{"formula": "Hf3Zr3W4N6S8Cl4F2", "sg": "No. 143", "xc": "r2SCAN", "net spin moment [μ_B/atom]": 0.00}
{"formula": "Er4BiSb3", "sg": "No. 221", "xc": "r2SCAN", "remark": "4f moments left out", "net spin moment [μ_B/atom]": 0.00}
{"formula": "Hf3C2N", "sg": "P-3m1", "xc": "r2SCAN", "net spin moment [μ_B/atom]": 0.00}
{"formula": "HgOS", "sg": "Ama2", "xc": "r2SCAN+rVV10", "net spin moment [μ_B/atom]": 0.00}
{"formula": "WRe4C3", "sg": "P-6m2", "xc": "r2SCAN", "net spin moment [μ_B/atom]": 0.00}
{"formula": "Ga2GeO5", "sg": "No. 10", "xc": "r2SCAN", "net spin moment [μ_B/atom]": 0.00}
{"formula": "Zr3Ti3W4S20", "sg": "No. 143", "xc": "r2SCAN+rVV10", "net spin moment [μ_B/atom]": 0.00}
{"formula": "BC9N2", "sg": "No. 8", "xc": "r2SCAN+rVV10", "net spin moment [μ_B/atom]": 0.00}
{"formula": "NaLi5Ga7AlSb2Te12", "sg": "No. 1", "xc": "r2SCAN", "net spin moment [μ_B/atom]": 0.00}
{"formula": "Th3As5S", "sg": "P21/c", "xc": "r2SCAN", "net spin moment [μ_B/atom]": 0.00}
{"formula": "Y3InN", "sg": "No. 221", "xc": "r2SCAN", "net spin moment [μ_B/atom]": 0.00}
{"formula": "Ag4HgGe2S7", "sg": "No. 9", "xc": "r2SCAN+rVV10", "net spin moment [μ_B/atom]": 0.00}
{"formula": "NaTaN2", "sg": "No. 189", "xc": "r2SCAN", "net spin moment [μ_B/atom]": 0.00}
{"formula": "Nb2PdSe6", "sg": "Cmc21", "xc": "rev-vdW-DF2", "net spin moment [μ_B/atom]": 0.00}
{"formula": "Sr2AlSbO6", "sg": "No. 225", "xc": "r2SCAN", "net spin moment [μ_B/atom]": 0.00}
{"formula": "TiNb3O4", "sg": "No. 164", "xc": "r2SCAN", "net spin moment [μ_B/atom]": 0.00}
{"formula": "Pt5Cd2AlSi7", "sg": "No. 35", "xc": "r2SCAN", "net spin moment [μ_B/atom]": 0.00}
{"formula": "CsThAgPo3", "sg": "No. 65", "xc": "r2SCAN+rVV10", "net spin moment [μ_B/atom]": 0.00}
{"formula": "CuAl3As2Se2", "sg": "No. 115", "xc": "r2SCAN", "net spin moment [μ_B/atom]": 0.00}
{"formula": "Tl2Ga4O9", "sg": "No. 158", "xc": "r2SCAN", "net spin moment [μ_B/atom]": 0.00}
{"formula": "Mg2Ti5ReN8", "sg": "No. 71", "xc": "r2SCAN", "remark": "the magnetic order is undecided", "net spin moment [μ_B/atom]": 0.00}
{"formula": "Mg9MnO10", "sg": "No. 65", "xc": "r2SCAN+U", "net spin moment [μ_B/atom]": 0.00}
{"formula": "Ni4ZnGa3Pb", "sg": "No. 129", "xc": "PBEsol", "net spin moment [μ_B/atom]": 0.00}
{"formula": "Mg25SnSe27", "sg": "No. 44", "xc": "r2SCAN+rVV10", "net spin moment [μ_B/atom]": 0.00}